Computed values

## tetragonal BaF2 (space group P4/nmm), -1% uniaxial strain along [110]
PET-OMat-S (machine-learned potential) results
elastic strain energy: 0.191 meV atom⁻¹
axial stress under uniaxial loading (tensile positive): -0.318 GPa

## EuRh2 (space group Fd-3m), -3.6% biaxial strain in the (001) plane
MACE-MPA-0 (machine-learned potential) results
elastic strain energy: 26.93 meV atom⁻¹
⟨σ_∥⟩ (tension positive): -6.784 GPa

## tetragonal Fe4Ni3 (space group I4/mmm), -2.4% uniaxial strain along [001]
PET-OMat-S (machine-learned potential) results
elastic strain energy: 3.403 meV atom⁻¹
axial stress under uniaxial loading (tensile positive): -3.762 GPa

## monoclinic GeS4Sc6Sn (space group C2/m), -1% uniaxial strain along [010]
SevenNet-0 (machine-learned potential) results
elastic strain energy: 0.293 meV atom⁻¹
axial stress under uniaxial loading (tensile positive): -0.502 GPa

## monoclinic Al3AsInP2Sb (space group Cm), -1% biaxial strain in the (100) plane
PET-MAD-S 1.6+D3(BJ) (machine-learned potential) results
elastic strain energy: 2.251 meV atom⁻¹
⟨σ_∥⟩ (tension positive): -1.506 GPa

## VFe2Ni3 (space group P4/mmm), +2.4% biaxial strain in the (001) plane, other dimensions held
MACE-MPA-0 (machine-learned potential) results
elastic strain energy: 16.38 meV atom⁻¹
⟨σ_∥⟩ (tension positive): 8.824 GPa

## triclinic AgAl2CuTe4 (space group P1), +1% biaxial strain in the (001) plane
DFT-PBEsol results
elastic strain energy: 1.448 meV atom⁻¹
⟨σ_∥⟩ (tension positive): 0.834 GPa

## rhombohedral Li6O6U (space group R-3m), +2% uniaxial strain along [1-100]
MACE-MPA-0 (machine-learned potential) results
elastic strain energy: 1.712 meV atom⁻¹
axial stress under uniaxial loading (tensile positive): 2.339 GPa

## MgZrF6 (space group P4/mmm), +0.8% biaxial strain in the (001) plane
DFT-r2SCAN results
elastic strain energy: 1.656 meV atom⁻¹
⟨σ_∥⟩ (tension positive): 1.950 GPa

## orthorhombic CoGeHf (space group Pnma), +2.4% biaxial strain in the (001) plane, other dimensions held
DFT-r2SCAN results
remark: doubtful
elastic strain energy: 19.12 meV atom⁻¹

## tetragonal FeHf3Ir2 (space group P4/mmm), +2.4% biaxial strain in the (001) plane
PET-OMat-S (machine-learned potential) results
elastic strain energy: 11.78 meV atom⁻¹
⟨σ_∥⟩ (tension positive): 5.098 GPa

## Ga2AlN3 (space group P3m1), -1% biaxial strain in the (0001) plane
PET-OMat-S (machine-learned potential) results
elastic strain energy: 3.032 meV atom⁻¹
⟨σ_∥⟩ (tension positive): -4.360 GPa

## chlorothiazide (C7H6ClN3O4S2) (space group P1), +0.5% biaxial strain in the (001) plane
r²SCAN+D3(BJ)-ATM results
elastic strain energy: 0.030 meV atom⁻¹
⟨σ_∥⟩ (tension positive): 0.125 GPa

## Ga6N2P3As (space group P3m1), +4.5% shear strain between [1-100] and [0001]
DFT-r2SCAN results
elastic strain energy: 5.588 meV atom⁻¹
shear stress: 2.220 GPa

## BaSrAgBi (space group F-43m), -2% biaxial strain in the (111) plane
LAK results
elastic strain energy: 4.839 meV atom⁻¹
⟨σ_∥⟩ (tension positive): -1.003 GPa

## triclinic C5H13N3O3 (space group P-1), +1% biaxial strain in the (001) plane
PET-OMat-S+D3(BJ) (machine-learned potential) results
elastic strain energy: 0.276 meV atom⁻¹
⟨σ_∥⟩ (tension positive): 0.488 GPa

## PbSn2Se3 (space group Immm), +1.5% biaxial strain in the (001) plane
DFT-HSE06 results
elastic strain energy: 2.735 meV atom⁻¹
⟨σ_∥⟩ (tension positive): 1.385 GPa

## hexagonal SeTe2 (space group P63mc), -1.5% uniaxial strain along [0001]
rev-vdW-DF2 results
elastic strain energy: 0.699 meV atom⁻¹
axial stress under uniaxial loading (tensile positive): -0.468 GPa

## rhombohedral Se5Sn7Te2 (space group R-3m), +1.12% shear strain between [0001] and [1-100]
DFT-PBEsol results
elastic strain energy: 0.541 meV atom⁻¹
shear stress: 0.556 GPa

## B-O5Ta2, +1.5% uniaxial strain along [100]
DFT-r2SCAN results
elastic strain energy: 2.121 meV atom⁻¹
axial stress under uniaxial loading (tensile positive): 3.969 GPa

## monoclinic Ga4In2S5Se (space group Cm), +1.8% shear strain between [010] and [100]
SevenNet-l3i5+D3(BJ) (machine-learned potential) results
elastic strain energy: 0.246 meV atom⁻¹
shear stress: 0.182 GPa

## hexagonal BN (space group P-6m2), +3% uniaxial strain along [1-100]
rev-vdW-DF2 results
elastic strain energy: 19.93 meV atom⁻¹
axial stress under uniaxial loading (tensile positive): 23.99 GPa

## rhombohedral LaAlO3 (space group R-3c), +1% biaxial strain in the (10-10) plane
DFT-r2SCAN results
elastic strain energy: 1.879 meV atom⁻¹
⟨σ_∥⟩ (tension positive): 3.562 GPa

## orthorhombic Ga3InPSb3 (space group Amm2), +3% biaxial strain in the (100) plane
rSCAN results
elastic strain energy: 17.06 meV atom⁻¹
⟨σ_∥⟩ (tension positive): 3.196 GPa

## Cd3STe2 (space group Imm2), -1% biaxial strain in the (001) plane
r²SCAN+rVV10 results
elastic strain energy: 0.941 meV atom⁻¹
⟨σ_∥⟩ (tension positive): -0.410 GPa

## monoclinic BeCd5S3Te3 (space group Cm), -3.6% biaxial strain in the (001) plane
DFT-r2SCAN results
remark: doubtful
elastic strain energy: 16.68 meV atom⁻¹

## scheelite-type O4VY (space group I41/a), +2.4% biaxial strain in the (100) plane, other dimensions held
PET-OMat-S (machine-learned potential) results
elastic strain energy: 12.36 meV atom⁻¹
⟨σ_∥⟩ (tension positive): 6.404 GPa

## triclinic CsH5O8P2 (space group P-1), -1.5% biaxial strain in the (100) plane
DFT-PBEsol results
elastic strain energy: 0.831 meV atom⁻¹
⟨σ_∥⟩ (tension positive): -0.416 GPa

## CdSn5Te6 (space group C2/m), +3% biaxial strain in the (001) plane
BEEF-vdW results
elastic strain energy: 9.624 meV atom⁻¹
⟨σ_∥⟩ (tension positive): 1.520 GPa

## orthorhombic Ca3Mg (space group Cmcm), -0.75% uniaxial strain along [001]
MEAM (force field) results
elastic strain energy: 0.211 meV atom⁻¹
axial stress under uniaxial loading (tensile positive): -0.245 GPa

## tetragonal Cd2Se5Zn3 (space group I-4m2), +3.6% biaxial strain in the (001) plane
Stillinger-Weber (force field) results
elastic strain energy: 19.76 meV atom⁻¹
⟨σ_∥⟩ (tension positive): 3.435 GPa

## orthorhombic Sc2Se3 (space group Fddd), +3% uniaxial strain along [001], other dimensions held
MACE-MPA-0 (machine-learned potential) results
elastic strain energy: 5.965 meV atom⁻¹
axial stress under uniaxial loading (tensile positive): 2.501 GPa